Calculated properties

Crystal & Theory & Remark & Total thermal conductivity κ at room temperature [W/m-K] & κel(300 K) [W/m-K] & Lattice thermal conductivity κL at room temperature [W/m-K] \\
\hline
a-B₄₀Mo₃₄W₁₆Si₁₀ & DFT (r2SCAN) & a learned potential made the glass; this method failed its lab check & 4.76 & 4.21 & 0.55 \\
Zr₅₇Ir₂₆Ta₁₇ amorphous alloy & DFT (r2SCAN) & a learned potential made the glass; this method failed its lab check & 5.01 & 4.54 & 0.47 \\
Mo₆₀Y₂₄Ti₁₆ amorphous alloy & DFT (r2SCAN) & a learned potential made the glass; this method failed its lab check & 5.48 & 4.89 & 0.59 \\
amorphous Ta62Cu38 & DFT (r2SCAN) & a learned potential made the glass; some cells are partly ordered; this method failed its lab check & 5.29 & 4.75 & 0.53 \\